First-principles data

[PBEsol] Ti3HfN2(010) slab (space group Amm2, #38), film thickness 13.9 Å: work function = 3.64 eV